Calculated properties

Compound & Symmetry & Method & Result & experiment \\
\hline
L12 Ni$_3$Ge & - & PBEsol & density 9.446 g/cm3; average nearest-neighbor distance 2.491 Å; lattice parameter a 3.523 Å; average of the 12 shortest interatomic distances from the Ge site 2.491 Å & a = 3.567 Å (Cu3Au type) \\
Hf3Si3N8 & R-3m & PBEsol & density 8.093 g/cm3; average nearest-neighbor distance 1.889 Å; lattice parameter a 5.976 Å; c 14.57 Å; mean first-shell distance at the Si site 1.911 Å & - \\